Simulation summary

Within r²SCAN, Sc3CuGa3 (C2/m) is found to have a theoretical bandgap of 0.00 eV.
Within r²SCAN, VCrB2 (Amm2) is found to have a compression modulus of 303 GPa.
Within Boltzmann equation in r2SCAN, PtSnO4 (P2/m) (temperature: 300) is found to have a r2SCAN direction-averaged lattice thermal conductivity κL at 300 K of 28.63 W/m-K, a smallest principal value of the lattice thermal conductivity tensor at 300 K from the Boltzmann transport equation with r²SCAN of 20.06 W/m-K, a lattice thermal conductivity anisotropy ratio κ_max/κ_min at 300 K (BTE, r2SCAN) of 2.16, a mean phonon Γ/ω at 300 K (r2SCAN BTE) of 0.92 % and a coherence fraction κC/(κP + κC) at 300 K from r2SCAN BTE calculations of 0.72 %.
Within DD-r2SCANH with spin-orbit coupling, lakargiite (calcium zirconate) is found to have a theoretical bandgap of 6.66 eV.